| Formula | Symmetry | Method | Lowest optical phonon at the zone centre (negative if imaginary) [cm⁻¹] |
|---|---|---|---|
| trigonal AlB₂P₄Sb | No. 156 | PET-MAD-S 1.6 (machine-learned potential) | 62.06 |